[optB88-vdW] Ga4Al2AsP5 in Cm (remark: doubtful: it includes the strain energy of another functional's geometry): E_mix (ref. Ga2AlP3 and Ga2AlAs3, both Cmc21) = 6.724 meV atom⁻¹